Simulation summary

formula, system, theory, ²⁸Si→³⁰Si isotope shift of the harmonic frequency for one Si atom 1.63 Å from the defect's F [1/cm]
Si, "pair made of Au on a lattice site and F in an interstitial position (Au_Si–Fᵢ), charge +2, Cs but nearly C3v symmetry, local vibrational mode: the only one, mainly a stretch of Si-F", r²SCAN, -10.3